Computed values

CrMn4Co10Ga5 (R-3m)
functional: r2SCAN meta-GGA
minimum manganese–cobalt bond distance d_min: 2.41 angstrom
minimum cobalt–gallium bond distance d_min: 2.44 angstrom
minimum chromium–cobalt bond distance d_min: 2.44 angstrom

FePd6V (P4/mmm, tetragonal)
functional: r2SCAN meta-GGA
minimum iron–palladium bond distance d_min: 2.73 angstrom
nearest-neighbour Pd–Pd distance: 2.73 angstrom
minimum vanadium–palladium bond distance d_min: 2.73 angstrom

F5PbV (I4/m, tetragonal)
functional: r2SCAN+U
minimum vanadium–fluorine bond distance d_min: 1.87 angstrom
minimum lead–fluorine bond distance d_min: 2.34 angstrom

As8Ni3Rh (P2/m, monoclinic)
functional: r2SCAN meta-GGA
minimum nickel–arsenic bond distance d_min: 2.35 angstrom
minimum rhodium–arsenic bond distance d_min: 2.43 angstrom

Ge5Sr3 (P-62m, hexagonal)
functional: r2SCAN meta-GGA
nearest-neighbour Ge–Ge distance: 2.51 angstrom
minimum strontium–germanium bond distance d_min: 3.33 angstrom

BrH12N7P2 (P-1, triclinic)
functional: r2SCAN+rVV10
minimum nitrogen–hydrogen bond distance d_min: 1.01 angstrom
minimum phosphorus–nitrogen bond distance d_min: 1.59 angstrom
minimum hydrogen–bromine bond distance d_min: 2.38 angstrom

SSb3Sc4 (Cmmm, orthorhombic)
functional: r2SCAN meta-GGA
minimum scandium–sulfur bond distance d_min: 2.76 angstrom
minimum scandium–antimony bond distance d_min: 2.86 angstrom

B7MnSc3 (Cmcm, orthorhombic)
functional: r2SCAN meta-GGA
nearest-neighbour B–B distance: 1.73 angstrom
minimum manganese–boron bond distance d_min: 2.19 angstrom
minimum scandium–boron bond distance d_min: 2.47 angstrom

MgRh3Y3Zn2 (Amm2, orthorhombic)
functional: r2SCAN meta-GGA
minimum rhodium–zinc bond distance d_min: 2.61 angstrom
minimum magnesium–rhodium bond distance d_min: 2.65 angstrom
minimum yttrium–rhodium bond distance d_min: 2.76 angstrom

C6H12O4S (P2_1, monoclinic)
functional: r2SCAN+rVV10
minimum hydrogen–oxygen bond distance d_min: 0.98 angstrom
minimum carbon–hydrogen bond distance d_min: 1.09 angstrom
minimum carbon–sulfur bond distance d_min: 1.81 angstrom

As2CaCdNa2 (Pmc2_1, orthorhombic)
functional: r2SCAN meta-GGA
minimum cadmium–arsenic bond distance d_min: 2.70 angstrom
minimum sodium–arsenic bond distance d_min: 2.91 angstrom
minimum calcium–arsenic bond distance d_min: 2.96 angstrom

Al5Ti6Zn (Cmmm, orthorhombic)
functional: r2SCAN meta-GGA
nearest-neighbour Al–Al distance: 2.78 angstrom
minimum zinc–aluminum bond distance d_min: 2.78 angstrom
nearest-neighbour Ti–Ti distance: 2.79 angstrom

SrNF (C2/m)
functional: r2SCAN meta-GGA
nearest-neighbour N–N distance: 1.26 angstrom
minimum strontium–fluorine bond distance d_min: 2.47 angstrom

AsSi (Cmc2_1, orthorhombic)
functional: r2SCAN+rVV10
nearest-neighbour Si–Si distance: 2.33 angstrom
minimum silicon–arsenic bond distance d_min: 2.37 angstrom

C10H13N3O3 (P-1, triclinic)
functional: r2SCAN+rVV10
minimum hydrogen–nitrogen bond distance d_min: 1.02 angstrom
minimum carbon–hydrogen bond distance d_min: 1.08 angstrom
minimum carbon–oxygen bond distance d_min: 1.24 angstrom
minimum oxygen–nitrogen bond distance d_min: 1.25 angstrom
minimum carbon–nitrogen bond distance d_min: 1.34 angstrom

Cd2O8Ti3 (C2/m, monoclinic)
functional: r2SCAN meta-GGA
minimum titanium–oxygen bond distance d_min: 1.89 angstrom
minimum cadmium–oxygen bond distance d_min: 2.23 angstrom

CGaSm3 (Pm-3m, cubic)
functional: r2SCAN meta-GGA
minimum samarium–carbon bond distance d_min: 2.49 angstrom
minimum samarium–gallium bond distance d_min: 3.52 angstrom

As3CSc8Te4 (R-3m, rhombohedral)
functional: r2SCAN meta-GGA
minimum scandium–carbon bond distance d_min: 2.43 angstrom
minimum scandium–arsenic bond distance d_min: 2.66 angstrom
minimum scandium–tellurium bond distance d_min: 2.93 angstrom

Br6CsLaMg (P-31c, trigonal)
functional: r2SCAN+rVV10
minimum magnesium–bromine bond distance d_min: 2.69 angstrom
minimum lanthanum–bromine bond distance d_min: 2.94 angstrom
minimum cesium–bromine bond distance d_min: 3.56 angstrom

AlSb2Zr6 (P-62m, hexagonal)
functional: r2SCAN meta-GGA
minimum zirconium–aluminum bond distance d_min: 2.73 angstrom
minimum zirconium–antimony bond distance d_min: 2.94 angstrom

LiLaBe2H8 (P-3)
functional: r2SCAN meta-GGA
minimum beryllium–hydrogen bond distance d_min: 1.41 angstrom
minimum lithium–hydrogen bond distance d_min: 1.93 angstrom
minimum lanthanum–hydrogen bond distance d_min: 2.40 angstrom

C10H12Cl2N4O2Zn (P-1)
functional: r2SCAN+rVV10
minimum zinc–chlorine bond distance d_min: 2.21 angstrom

C8H12Br4 (P2_1/c, monoclinic)
functional: r2SCAN+rVV10
minimum carbon–hydrogen bond distance d_min: 1.09 angstrom
minimum carbon–bromine bond distance d_min: 1.98 angstrom

Cu5MnPt2 (Pbam, orthorhombic)
functional: r2SCAN meta-GGA
nearest-neighbour Cu–Cu distance: 2.59 angstrom
minimum platinum–copper bond distance d_min: 2.60 angstrom
minimum manganese–platinum bond distance d_min: 2.63 angstrom

Al9ErNi3 (R32, rhombohedral)
functional: r2SCAN meta-GGA
minimum nickel–aluminum bond distance d_min: 2.31 angstrom
minimum erbium–aluminum bond distance d_min: 2.96 angstrom

Pb3SZr5 (P6_3/mcm, hexagonal)
functional: r2SCAN meta-GGA
minimum zirconium–sulfur bond distance d_min: 2.63 angstrom
minimum zirconium–lead bond distance d_min: 3.02 angstrom
nearest-neighbour Zr–Zr distance: 3.03 angstrom

CaIn2SnO6 (R3)
functional: r2SCAN meta-GGA
minimum tin–oxygen bond distance d_min: 2.07 angstrom
minimum indium–oxygen bond distance d_min: 2.11 angstrom
minimum calcium–oxygen bond distance d_min: 2.26 angstrom

Cl6Cs2CuI (I4/mmm, tetragonal)
functional: r2SCAN+rVV10
minimum copper–chlorine bond distance d_min: 2.21 angstrom
minimum iodine–chlorine bond distance d_min: 2.52 angstrom
minimum cesium–chlorine bond distance d_min: 3.81 angstrom

C14H14BrNO5 (P21)
functional: r2SCAN+rVV10
minimum hydrogen–oxygen bond distance d_min: 0.97 angstrom
minimum carbon–hydrogen bond distance d_min: 1.08 angstrom
minimum carbon–oxygen bond distance d_min: 1.21 angstrom
minimum oxygen–nitrogen bond distance d_min: 1.22 angstrom
nearest-neighbour C–C distance: 1.38 angstrom
minimum carbon–bromine bond distance d_min: 1.90 angstrom

S4Sb2Yb (Pnma, orthorhombic)
functional: r2SCAN meta-GGA
minimum antimony–sulfur bond distance d_min: 2.43 angstrom
minimum ytterbium–sulfur bond distance d_min: 2.80 angstrom

Sr2MnN3 (Cmce)
functional: r2SCAN meta-GGA
minimum manganese–nitrogen bond distance d_min: 1.74 angstrom
minimum strontium–nitrogen bond distance d_min: 2.59 angstrom

GaHfIr (Pnma, orthorhombic)
functional: r2SCAN meta-GGA
minimum iridium–gallium bond distance d_min: 2.52 angstrom
minimum hafnium–iridium bond distance d_min: 2.64 angstrom